{"compound": "Cu9Ca2Sr", "space_group": "C2/m", "method": "DFT-PBEsol", "remark": "doubtful: it relaxed to a cell whose proportions differ from the given one's by over 8%", "mean density of states in a window of roughly ±0.4 eV centred on E_F [states/eV per atom]": 0.447, "VRH shear modulus G [GPa]": 27.56, "VRH Young's modulus [GPa]": 74.46, "C11 [GPa]": 108.5, "C12 [GPa]": 69.33, "C13 [GPa]": 62.91}
{"compound": "Cd3HgS2Se2", "space_group": "R3m", "system": "(11-20) surface, 6.3 Å film", "method": "HSE12", "valence band maximum below the vacuum level [eV]": 6.4}
{"compound": "Co6Cu", "space_group": "C2/m", "method": "DFT-PBEsol", "lattice parameter a [Å]": 8.168, "cell length b [Å]": 2.459, "c lattice constant [Å]": 7.381}
{"compound": "Ga5Al2Sb7", "space_group": "P1", "system": "Pb substituting for Ga (site 1 of 3), 1 in 10", "method": "DFT-r2SCAN", "lattice parameter a [Å]": 6.213, "cell length b [Å]": 7.587, "c lattice constant [Å]": 9.816, "⟨d⟩ from the doped site to its 4 NNs [Å]": 2.937, "lattice volume change on a per-atom basis [%]": 3.154}
{"compound": "Al2Se5", "space_group": "C2/m", "method": "rVV10", "harmonic mean of the directional hole effective masses [mₑ]": 0.816, "VRH shear modulus G [GPa]": 13.73, "VRH Young's modulus [GPa]": 34.41, "isotropic Poisson ratio (VRH)": 0.253}
{"compound": "SrPtZn", "space_group": "P63/mmc", "system": "In substituting for Zn, 1 in 8", "method": "DFT-r2SCAN", "remark": "doubtful", "mean density of states in a window of roughly ±0.4 eV centred on E_F [states/eV per atom]": 0.357}
{"compound": "Hf2Co2Au", "space_group": "P4/mbm", "method": "DFT-PBEsol", "volume per atom [Å3/atom]": 15}
{"compound": "Bi2RbBr7(110) surface", "space_group": "P-1", "system": "12.7 Å film", "method": "DFT-HSE06", "calculated band gap E_g [eV]": 3.2}